DFT results

When Ca2Mg7 (R-3m) is calculated with r2SCAN, the interband ε2 (3 eV) is 4.7 and the interband ε2 (5 eV) is 1.6.